Simulation summary

compound, functional, remark, migration activation energy Em of the O interstitial along [11̄0] [eV], migration activation energy Em of the O interstitial along [221̄] [eV]
O diffusion along the Σ9 (114)[1-10] symmetric tilt grain boundary in fcc Ir, r2SCAN, this method missed its lab check, 0.58, 2.71